Simulation summary

When the reaction [C2H3O2]* + Ru(tmm)(CO)3 → [C2H3O2]Ru(tmm)(CO)2* + CO (Ru(tmm)(CO)3 = tricarbonyl(trimethylenemethane)ruthenium) at a full inhibitor layer of acetic acid (bound by AcOH + OH* → C2H3O2* + H2O; 3.4 per nm²), less one molecule per cell, on amorphous SiO2 with 4.1 OH per nm² (1.45 nm² cell, gas at 10 Pa) is calculated with transition-state theory on HSE06-D3(BJ)//r2SCAN+rVV10 (remark: not checked against measurements; an unconfirmed saddle; one patch of a glass that a learned potential made; the slab has a lower form; with estimated vibrations), the log10 of net reaction events per site per second at 150 °C, disregarding competing reactions is -17.5, the log10 of net reaction events per site per second at 250 °C, disregarding competing reactions is -14.4 and the log10 of net reaction events per site per second at 350 °C, disregarding competing reactions is -12.2.
We ran ωB97M-V without VV10//ωB97X-D3(BJ) on gaseous InCl2(OSiH3) (name: dichloro(siloxo)indium) and found that its dipole moment μ is 0.19 D.
When a suspended 0.76 nm diameter [001]-oriented nanowire of PtSi (Pnma) (18 atoms/cell, cell formula Pt9Si9) is calculated with r²SCAN (remark: not checked against measurements; partly reconstructed from the ideal cut), the energy ΔE above the bulk crystalline phase (T = 0 K) is 0.843 eV per atom and the excess energy per unit nominal surface area at 0 K is 1.71 J/m^2.
When SiF2N(CH3)2(ads) → N(CH3)2(ads) + SiF2(ads) on mixed-terminated (Ni/Si) NiSi(111) is calculated with harmonic transition-state theory on RPBE//rev-vdW-DF2, the log10 of the forward rate coefficient in s⁻¹ at 200 °C is 4.7, the log10 of the forward rate coefficient in s⁻¹ at 300 °C is 6.2, the log10 of the forward rate coefficient in s⁻¹ at 400 °C is 7.3 and the log10(k_rev/s⁻¹) at 300 °C, per site at unit coverages is 3.9.
We ran optB88-vdW//rev-vdW-DF2 on the reaction Ti(CH3)Cl3* + SiH3* → Ti(CH3)Cl2* + SiH3Cl* on Si-terminated C49-TiSi2(021) (axes a < c < b) (remark: the same calculation in rev-vdW-DF2 missed its lab check; the barrier may be too low, as DFT didn't follow the whole path; DFT didn't follow the whole path) and found that its Ea relative to separately adsorbed reactants is 1.27 eV.
We ran HSE06 ΔSCF on an In atom (bonded to 3 O at 2.04 to 2.13 Å and 1 N at 2.31 Å; bonded to the added N; 5.9 Å into the amorphous InGa3Zn2O8 from the interface) at an O vacancy with added N (charge +1; 6.7 Å into the amorphous InGa3Zn2O8 from the interface) in a stack of amorphous HfO2 on amorphous InGa3Zn2O8 (remark: atoms' shifts narrowly missed their lab check; one small model of the interface; includes a wider rearrangement of the stack) and found that its In 3d BE shift vs. the same atom without the defect is 0.09 eV.
We ran r2SCAN with semicore states on a Zn atom (bonded to 3 O at 1.85 to 1.99 Å) in amorphous In-Ga-Zn oxide (In:Ga:Zn = 1:1:2) (defect-free, quenched sample 2) (remark: such values missed their lab check; a learned potential made the glass) and found that its ⁶⁷Zn quadrupolar coupling constant C_Q is 54.8 MHz.
We ran r2SCAN+rVV10 on wurtzite GaN doped with 25% Sc on the cation sites ((0001)-oriented film at +2% biaxial strain, single Ga36Sc12N48 special quasirandom structure, monodomain) (remark: this method missed its lab check) and found that its out-of-plane d33,f of a substrate-clamped film is 9.17 pm/V.
We ran transition-state theory on r2SCAN+rVV10 on MoCl5 adsorbed on a full inhibitor layer of aniline (bound by aniline + OH* → C6H6N* + H2O; 2.3 per nm²) on monoclinic ZrO2(-111), hydroxylated (4.5 bridging OH per nm²) (surface cell area 1.33 nm², p = 10 Pa) (remark: not checked against measurements; with estimated vibrations) and found that its log10 of the equilibrium fractional coverage by the intact molecule at 400 °C, ignoring reactions is 0.0.
When (0001)-oriented wurtzite AlN between shorted (111)-oriented platinum electrodes (8-cation-plane slab, fcc Pt epitaxially strained to the slab, atomically abrupt contacts, no domain walls) is calculated with PBEsol on r2SCAN+rVV10 geometries (remark: the same calculation in r2SCAN+rVV10 missed its lab check; an electrode reconstructed; includes any change in the interface's bonding), the ΔΦB for electrons (P away from electrode − P toward electrode) is 0.03 eV.
When the etch step (*Ge)2(*SiF)GeF + F(g) → (*Ge)2GeF2 + *SiF• (F• breaking the Ge-Si dimer bond, from the Ge side) on Si0.5Ge0.5(100)-2×1 capped with one F per dimer atom (1.22 nm^2 surface supercell) is calculated with HSE06-D3(BJ)//r2SCAN+rVV10 (remark: not checked against measurements; one random arrangement of the alloy), the reaction energy ΔEr from the isolated reactants to the product is -3.03 eV.
When hydrogen-occupied oxygen vacancy (one H) in a-In-Ga-Zn-O, metal atomic ratio In:Ga:Zn = 2:1:1 (site neighbors: 1 × In and 2 × Ga, 3-site mean, Fermi level: CBM, references: ½O2, ½H2) is calculated with HSE (remark: a learned potential made the glass; not checked against measurements; some of its traps are shallow in r2SCAN, and may ionise in a larger cell), the defect formation energy, q = -1 is 4.72 eV.
When H2O2 on clean β-Ga2O3(010) (molecular adsorption, coverage 0.73 nm⁻²) is calculated with rev-vdW-DF2//r2SCAN+rVV10 (remark: the surface is metastable, as it has a lower form; at best metastable, as a reacted form is lower in r2SCAN+rVV10), the adsorption energy E_ads (negative = exothermic) is -2.13 eV.
We ran r2SCAN + Kubo-Greenwood on PBEsol geometries on chlorine atoms randomly occupying nitrogen lattice sites in NTa (P-6m2) (N-site fraction 24%, overall site fraction 11.8/100, no phonons, direction-averaged) (remark: not checked against measurements; over 15% unsure, as the sampled cells differ; unreliable and perhaps mostly an artifact, as the method gives even the perfect crystal a sizable resistivity; the host has few or slow carriers, so it may be off severalfold; the lattice partly rebuilt itself on relaxing; a cell changed shape, which a film might not allow; not fully relaxed) and found that its residual (zero-temperature) resistivity is 236 μΩ·cm and its residual electrical resistivity normalized by defect concentration is 20 μΩ cm per % of sites.
We ran HSE06 on r2SCAN geometries on a Ga atom (bonded to 4 O; 3.91 Å from the defect) at interstitial H (charge -1; as H on metal; nearest metals In at 1.9 Å, In at 2.0 Å, Ga at 2.8 Å, Ga at 3.0 Å and In at 3.3 Å) in amorphous indium gallium zinc oxide with an atomic ratio of In:Ga:Zn = 2:2:1 (remark: such values missed their lab check; a learned potential made the glass; usually not the lowest form at this charge) and found that its C_Q(⁷¹Ga) is 31.6 MHz.
We ran LAK on CaCu5 (P6/mmm) (remark: not checked against measurements) and found that its AFS (sum of spin-up and spin-down) is 31.9 Å⁻², its Fermi velocity averaged over the Fermi surface is 8.44 ×10⁵ m/s and its density of states at the Fermi level is 0.371 states/(eV atom).